| Formula | Case | Method | Remark | −log K_a at 25 °C |
|---|---|---|---|---|
| dissociation of aqueous [Al(C4H5O6)(H2O)4]²⁺ into [Al(C4H4O6)(H2O)4]⁺ and H⁺ | ligand, in any protonation state: L-tartrate | LC-ωPBE-D3(BJ)/SMD//B3LYP-D4 with no outer waters and a literature proton hydration energy | the same calculation in ωB97M-V/SMD missed its lab check; the method's mean absolute error on like measurements is 4.1 log units | -3.5 |
| the aqueous equilibrium [Cu(OH)(H2O)5]⁺ ⇌ [Cu(OH)2(H2O)3] + H2O + H⁺ | - | r2SCAN-D4/SMD//B3LYP-D4 with no outer waters and a literature proton hydration energy | the same calculation in ωB97M-V/SMD missed its lab check; the method's mean absolute error on like measurements is 4.0 log units | 8.5 |
| aqueous-phase conversion of [TeOF(OH)4]⁻ to [TeO2F(OH)3]²⁻ with release of H⁺ | - | ωB97M-V/C-PCM//B3LYP-D4 with no outer waters and a literature proton hydration energy | the same calculation in ωB97M-V/SMD missed its lab check | 17.1 |
| solution-phase equilibrium [Ni(HO2)(H2O)5]⁺ ⇄ [Ni(HO2)(OH)(H2O)4] + H⁺ (solvent: water) | ligand, in any protonation state: peroxide | PBE0-D3(BJ)/SMD//B3LYP-D4 with no outer waters and a literature proton hydration energy | the same calculation in ωB97M-V/SMD missed its lab check; the method's mean absolute error on like measurements is 4.1 log units | 13.2 |